First-principles data

Q: What does r2SCAN+rVV10 give for the reaction O-H* + GeH4 → O-GeH3* + H2 on amorphous SiO2 surface with an OH density of 4.1 nm⁻² (lateral cell area: 1.45 nm²) (remark: one patch of a glass that a learned potential made; the slab has a lower form)?
A: The qB(reacting O, TS) from Bader charge analysis is -1.58 e and the qB(reacting Ge, TS) from Bader charge analysis is 1.58 e.